First-principles data

Mo(CO)(NO) adsorbate on Mo(321) / rev-vdW-DF2 (remark: some starts fell apart, so it may be short-lived) / Bader charge on the adsorbate (net): -1.92 e / work function change upon adsorption at one adsorbate per 1.11 nm²: 0.43 eV / largest harmonic frequency of the adsorbed species: 1103 cm⁻¹
trifluoroacetylacetone (enol) adsorbed on Ru(0001), with a full layer of H in fcc hollows, undissociated, 0.99 molecules/nm² / r²SCAN+rVV10 / Bader charge on the adsorbate (net, positive for electron loss): -0.04 e / Δφ upon adsorption: -0.18 eV
MeSO3H adsorbed on α-cristobalite SiO2(101) with 4.9 single silanols per nm², coverage 0.61 per nm², intact / r²SCAN+rVV10 / Bader charge on the adsorbate (net, positive for electron loss): -0.01 e / shift in the local vacuum level above the surface upon adsorption: 0.43 eV
MoCl5 adsorbed on diamond(100)-(2×1) with one H on each dimer atom, undissociated, 0.99 molecules/nm² / r²SCAN+rVV10 (remark: the gap nearly closes, so it's sensitive to the cell and method) / Bader charge on the adsorbate (net, positive for electron loss): -0.33 e / shift in the local vacuum level above the surface upon adsorption: 1.14 eV / adsorbate magnetic moment, Hirshfeld spin analysis, magnitude: 1.35 μ_B
HfI4 adsorbed on clean Si(100)-(2×2), primitive cell, buckled dimers, undissociated, 0.85 molecules/nm² / r²SCAN+rVV10 / Bader charge on the adsorbate (net, positive for electron loss): -0.23 e / shift in the local vacuum level above the surface upon adsorption: 0.25 eV
CH2CHCCHCHCHC adsorbate on Rh(111) / rev-vdW-DF2 / Bader charge on the adsorbate (net): -0.57 e / work function change upon adsorption at one adsorbate per 1.01 nm²: -0.96 eV / largest harmonic frequency of the adsorbed species: 3071 cm⁻¹